Calculated properties

## the gas-phase reaction Hf(OtBu)4 + NH3 → Hf(NH2)(OtBu)3 + tBuOH
ωB97M(2)//PBE0-D3(BJ) results
remark: not checked against measurements; the saddle lies below the separated products; the barrier from the reactants' complex may be much higher
one-step activation enthalpy at 298 K relative to the separated reactants: 32.9 kJ mol⁻¹

## gas-phase reaction InMe2(iPr) → InHMe2 + propene
ωB97M-V//PBE0-D3(BJ) results
remark: not checked against measurements
enthalpy of activation at 298 K (one step): 150.0 kJ mol⁻¹
activation Gibbs energy ΔG‡ at 298 K and 1 bar for a single step: 158 kJ mol⁻¹
activation Gibbs energy ΔG‡ at 500 K and 1 bar for a single step: 161 kJ mol⁻¹
activation Gibbs energy ΔG‡ at 700 K and 1 bar for a single step: 165 kJ mol⁻¹

## vapor-phase conversion of HfF4 and Si2H6 into HfHF3 and SiH3SiH2F by exchange of ligands
PBE0-D3(BJ)//ωB97X-D3(BJ) results
remark: not checked against measurements; the saddle lies below the separated products
enthalpy of activation at 298 K (singlet pathway, from separated reactants): 87.6 kJ mol⁻¹

## the gas-phase reaction Co(iPr-amd)2 + HF → CoF(iPr-amd) + HiPr-amd, iPr-amd: N,N'-diisopropylacetamidinato
ωB97M(2)//PBE0-D3(BJ) results
remark: not checked against measurements; the saddle lies below the separated products; the reactants first form a complex; the barrier from the reactants' complex may be much higher
one-step activation enthalpy at 298 K relative to the separated reactants: -38.2 kJ mol⁻¹

## gas-phase abstraction Ir(EtCp)(chd) + H → Ir(cyclo[C(CHCH3)CHCHCHCH])(chd) + H2, chd: 1,3-cyclohexadiene
PW6B95-D3(BJ)//ωB97X-D3(BJ) results
remark: the same calculation in ωB97M-V missed its lab check on activation energies
298 K activation enthalpy for the doublet channel measured from the separated-reactant asymptote: 13.1 kJ mol⁻¹

## gas-phase reaction PF3 + NH3 → PF2(NH2) + HF
CCSD(T)//PBE0-D3(BJ) results
remark: not checked against measurements; the barrier from the reactants' complex may be much higher
one-step activation enthalpy at 298 K relative to the separated reactants: 120.9 kJ mol⁻¹

## the gas-phase reaction HfCp(NMe2)3 + HF → HfCpF(NMe2)2 + HNMe2
PBE0-D3(BJ) results
remark: not checked against measurements; the reactants first form a complex; the barrier from the reactants' complex may be much higher
one-step activation enthalpy at 298 K relative to the separated reactants: -52.6 kJ mol⁻¹
entropic term ΔS‡ of the one-step barrier at 298 K and 1 bar, measured from separated reactants: -165 J/(mol K)

## gas-phase reaction Sn(OMe)2 → SnH(OMe) + HCHO
PBE0-D3(BJ) results
remark: not checked against measurements; the saddle lies below the separated products
enthalpy of activation at 298 K (one step): 148.6 kJ mol⁻¹
one-step activation entropy at 298 K and 1 bar: 2 J/(mol K)